Computed values

gaseous [AlH3]2, name: aluminium trihydride dimer | binary-encounter-Bethe (BEB) theory on G0W0 levels//ωB97X-D3(BJ) (remark: this method missed its lab check) | total electron ionization (EI) cross-section maximum 8.80 Å²
elementary step SiBr2Cl2* → SiBr2Cl* + Cl* on the Si-terminated ZrSi2(021) surface, axes c < a < b | r2SCAN+rVV10//rev-vdW-DF2 (remark: the same calculation in rev-vdW-DF2 missed its lab check; DFT didn't follow the whole path) | transition-state energy relative to the adsorbed reactant 0.25 eV | transition-state level on the energy profile, with the gas-phase reactant as zero -0.20 eV
antiferroelectric orthorhombic (Pbca) HfO2 doped with nitrogen at 3.12% of the anion sites and compensated by vacancies at 1.56% of the oxygen sites, clamping: polar-phase (111) plane at +2% biaxial strain, orientation: lowest in energy for this phase, cell: Hf32O61N2 | r2SCAN+rVV10 | Bader charge of Hf (average) 2.72 e | Bader charge of O (average) -1.37 e | Bader charge of N (average) -1.74 e
bare (-111) surface of monoclinic HfO2, Br atom (bonded to 2 Hf of the surface) of reacted SiBr4 (split into Br3Si (on Hf and O) and Br (on Hf)), surface coverage 0.76 nm⁻² | HSE06 ΔSCF on r2SCAN+rVV10 geometries (remark: not checked against measurements; other products may be lower) | Br 3d5/2 core-electron binding energy shift (ΔCEBE) relative to Br bound to Si in an isolated SiBr4 molecule -2.99 eV